Calculated properties

At the HSE06 on r2SCAN+rVV10 geometries level, a substrate-free Hf0.5Zr0.5O2 film with a thickness of 8 cation layers, cut parallel to the (001) plane of the polar Pca21 crystal (P ∥ c, alternating Hf/Zr planes, 1 × (OH⁻ on the P+ face, H⁺ on the P− face) adsorbed per 26 Å²) (remark: this method missed its lab check; sensitive to the arrangement of H; the k-mesh can miss a band edge) shows an IE from the bulk valence band edge (P⁺ face) of 7.67 eV and an ionization energy from the bulk VBM at the negative polar surface of 7.27 eV.

According to r2SCAN+rVV10, a free-standing (111) film of 5 cation layers cut from polar orthorhombic (Pca21) HfO2 (polar axis c, with 2 × (F⁻ added on the positive face and O replaced by F on the negative face) per 45 Å² cell) (remark: not checked against measurements; the k-mesh can miss a band edge) has an ionization energy at the positive polar face of 6.55 eV, an ionisation potential at the negatively polarised face of 6.50 eV, a χ (P⁺ surface) of 1.91 eV, an electron affinity χ of the negatively poled surface of 1.86 eV and a calculated band-gap energy (counting any surface states) of 4.64 eV.

According to r2SCAN+rVV10, a vacuum-separated ZrO2 (001) slab containing 6 cation planes and constructed from the nonpolar orthorhombic structure (space group Pbcn) (indexed in a 5.0 × 5.6 × 5.2 Å basis, double-sided H2O adsorption, 2 per side per 28 Å² cell) (remark: the same calculation in HSE06 missed its lab check; the Pbcn crystal isn't quite a minimum; it may have no barrier to the lower form; sensitive to the arrangement of H; only metastable; the k-mesh can miss a band edge) has a bulk-referenced ionization potential (average of the two surfaces) of 6.87 eV.